A two-dimensional crystal of Mg<sub>2</sub>MnCl<sub>6</sub> was studied in r2SCAN, where its ionization potential equals 6.96 eV. Within r2SCAN, a (100) slab of KInTe<sub>2</sub> (I4/mcm, tetragonal) (12.8-Å-thick slab) is found to have an ionization potential of 5.62 eV. A (010) slab of BiSO<sub>3</sub>F (P2<sub>1</sub>/m, monoclinic) (7.1-Å-thick slab) was studied in LDA, where its ionization potential equals 6.28 eV. Within HISS, a (11-20) slab of Hf<sub>2</sub>TiSiC<sub>4</sub> (P3m1, trigonal) (5.1-Å-thick slab) is found to have an ionization potential of 3.27 eV. A two-dimensional crystal of ordered In<sub>0.25</sub>Ga<sub>0.75</sub>Se (P2/m, monoclinic) (1L) was studied in HSE06+D3 (remark: doubtful), where its ionization potential equals 6.41 eV. Within PBEsol, a (010) slab of YHOSe (P2<sub>1</sub>/m, monoclinic) (13.8-Å-thick slab) is found to have an ionization potential of 4.87 eV. Within TASK, a (101) slab of Au<sub>2</sub>ZnAt<sub>4</sub> (I-42m, tetragonal) (17.1-Å-thick slab) is found to have an ionization potential of 5.13 eV. Within r2SCAN, a (100) slab of BaAg<sub>2</sub>SnS<sub>2</sub>Se<sub>2</sub> (C2, monoclinic) (8.2-Å-thick slab) is found to have an ionization potential of 5.33 eV. A (010) slab of In<sub>2</sub>MnTeO<sub>8</sub> (Cmmm, orthorhombic) (10.4-Å-thick slab) was studied in r2SCAN, where its ionization potential equals 7.44 eV. Within HSE06@PBE, a (010) slab of Ga<sub>2</sub>AlPAs<sub>2</sub> (Imm2, orthorhombic) (7.9-Å-thick slab) is found to have an ionization potential of 5.60 eV. Within N12, the (010) surface of CsRbPb2Bi2 (Imm2) (7.0 Å film) is found to have an ionization potential of 3.07 eV. A (010) slab of Ag<sub>3</sub>BrI<sub>2</sub> (Imm2, orthorhombic) (6.7-Å-thick slab) was studied in HSE06 (remark: doubtful), where its ionization potential equals 6.44 eV. Within PBEsol, a (010) slab of YCuO<sub>3</sub> (Pbcm, orthorhombic) (6.1-Å-thick slab) is found to have an ionization potential of 5.44 eV. A two-dimensional crystal of SnSe<sub>5</sub> (C2/m, monoclinic) (4-layer stack) was studied in rVV10, where its ionization potential equals 5.88 eV. The (100) surface of NaAg4Cl5 (I4/mmm) (3.9 Å film) was studied in HSE06, where its ionization potential equals 6.94 eV. Within SCAN+rVV10, a (010) slab of In<sub>2</sub>GaP<sub>2</sub>Sb (Cm, monoclinic) (8.4-Å-thick slab) is found to have an ionization potential of 5.13 eV.